DFT results

1. Σ15 (5-12)[11-2] symmetric tilt grain boundary in CsCl-type RuAl: RPBE (remark: not checked against measurements) grain boundary energy 1.526 J/m²
2. the gas-phase protolysis ZnCl2 + N2H4 → Zn(NH2NH)Cl + HCl: r²SCAN-D4//ωB97X-D3(BJ) reaction enthalpy at 298 K 108.6 kJ/mol
3. t-phase HfO2 (space group P42/nmc) with 3.12 cation% La and 3.12 cation% Ta, cell and ions relaxed to zero stress, single Hf30LaTaO64 SQS cell: r²SCAN+rVV10 (remark: the tetragonal cell is distorted, and is tetragonal only on average) effective coordination number of O 3.3, mean bond length of O 2.133 Å
4. Ga2Se3 monolayer (α-In2Se3 prototype), +4% in-plane biaxial strain, relaxed starting from a polar phase, metal coordination number 4 in the lower sublayer and 6 in the upper: PBEsol with spin-orbit coupling (remark: not checked against measurements) valence band maximum relative to the vacuum above (at 0.38 of the way from Γ to M) -6.268 eV, conduction band minimum relative to the vacuum above (at Γ) -5.532 eV
5. gas-phase reaction PtF6 → PtF5 + F: ωB97M-V//PBE0-D3(BJ) (remark: not checked against measurements; spin-orbit coupling is treated only roughly) reaction enthalpy at 298 K 183.4 kJ/mol
6. CaTiO3 in the perovskite structure with 1 Y and 1 Al substituting for Ca and Ti, respectively, per 8 f.u., space group P1, single quasi-random configuration, relaxed stress-free cell, referred to pseudocubic axes a ≤ b ≤ c: PBEsol on r²SCAN+rVV10 geometries (remark: not checked against measurements) mean Born effective charge of Ca along a 2.43 e, mean Born effective charge of Ca along b 2.45 e, mean Born effective charge of Ca along c 2.51 e, mean Born effective charge of Y along a 3.75 e, mean Born effective charge of Y along b 4.10 e, mean Born effective charge of Y along c 3.62 e
7. PH3 adsorbed on Si(100)-(2×1), with one OH and one H on each dimer, and every OH on the same side of the row, coverage 0.85 per nm², intact: r²SCAN+rVV10 (remark: not checked against measurements) adsorption energy (negative if bound) -0.32 eV
8. gas-phase reaction Sc(iPr-fmd)3 → Sc(iPr-fmd)2 + iPr-fmd, iPr-fmd: N,N'-diisopropylformamidinato: a collision-limit estimate on r²SCAN-D4//PBE0-D3(BJ) (remark: not checked against measurements) log10 of an upper bound on the high-pressure rate constant in s⁻¹ (200 °C) -26.3, log10 of an upper bound on the high-pressure rate constant in s⁻¹ (300 °C) -17.6, log10 of an upper bound on the high-pressure rate constant in s⁻¹ (400 °C) -11.6